According to r²SCAN+rVV10, SiH(NMe2)3 adsorbed on Ru(0001), with a quarter layer of O in hcp hollows (2×2) (coverage 0.99 per nm², intact) (remark: at best metastable, as a reacted form is lower in r2SCAN+rVV10) has a net Bader charge on the adsorbate of 0.29 e and a work function change on adsorption of -1.84 eV.

At the rev-vdW-DF2 level, TiCpNCl adsorbed on N/Ti-terminated TiN(100) shows a net Bader charge on the adsorbate of -0.66 e, a work function change on adsorption (one adsorbate per 1.07 nm²) of 0.54 eV and a highest harmonic wavenumber of the adsorbate of 3157 cm-1.

According to rev-vdW-DF2, adsorbed cyclo-C(CF3)CHC(CF3)OSiHO on the (111) surface of copper has a net Bader charge on the adsorbate of -0.39 e, a work function change on adsorption (one adsorbate per 1.41 nm²) of 0.34 eV and a highest harmonic wavenumber of the adsorbate of 3108 cm-1.

According to rev-vdW-DF2, adsorbed H atom on Si-precovered Mo(110), Si precoverage 14.3 × 10¹⁴ cm⁻² (in-plane cell area 1.12 nm²) has a net Bader charge on the adsorbate of -0.60 e, a work function change on adsorption of -0.11 eV and a highest harmonic wavenumber of the adsorbate of 2053 cm-1.

According to r²SCAN+rVV10, 1-dimethylamino-2-methyl-2-propanol adsorbed on α-cristobalite SiO2(101) with 4.9 single silanols per nm² (coverage 0.61 per nm², intact) has a net Bader charge on the adsorbate of 0.14 e and a vacuum level shift on adsorption of -0.85 eV.

At the rev-vdW-DF2 level, MoO(NH2)Cl adsorbed on the Mo/N-terminated (001) surface of β-Mo2N shows a net Bader charge on the adsorbate of -0.98 e, a work function change on adsorption (one adsorbate per 1.08 nm²) of 0.11 eV and a highest harmonic wavenumber of the adsorbate of 3440 cm-1.

According to rev-vdW-DF2, Al(CH3CH(CH3)O)(N(CH3)2) adsorbed on Al-terminated Al3Ti(110) has a net Bader charge on the adsorbate of -0.77 e, a work function change on adsorption (one adsorbate per 1.4 nm²) of -0.93 eV and a highest harmonic wavenumber of the adsorbate of 3023 cm-1.

At the r²SCAN+rVV10 level, XeF2 on Si(100)(2×1) with a single OH and a single H on each dimer, the OH groups aligned on one side of the row (molecularly adsorbed at 0.85 per nm²) (remark: at best metastable, as a reacted form is lower in r2SCAN+rVV10) shows a net Bader charge on the adsorbate of -0.01 e and a vacuum level shift on adsorption of -0.07 eV.

According to r²SCAN+rVV10, SiMe2Cl2 adsorbed on β-Si3N4(0001) with 6.0 NH2 and 6.0 NH per nm² (molecularly adsorbed at 0.67 per nm²) has a net Bader charge on the adsorbate of -0.01 e and a vacuum level shift on adsorption of 0.41 eV.

At the r²SCAN+rVV10 level, NMe3 adsorbed on hydroxylated α-Al2O3(0001), with 15.3 bridging OH per nm² (coverage 0.73 per nm², intact) shows a net Bader charge on the adsorbate of 0.04 e and a vacuum level shift on adsorption of -0.24 eV.

At the rev-vdW-DF2 level, additional O adatom on Rh(211) already carrying 15.0 O atoms/nm² (in-plane cell area 1.07 nm²) (remark: the search may have missed a lower arrangement of the layer) shows a net Bader charge on the adsorbate of -0.70 e, a work function change on adsorption of 0.26 eV and a highest harmonic wavenumber of the adsorbate of 488 cm-1.

According to r²SCAN+rVV10, SiMe3F adsorbed on bare W(110) (molecularly adsorbed at 0.88 per nm²) has a net Bader charge on the adsorbate of -0.06 e and a work function change on adsorption of -1.07 eV.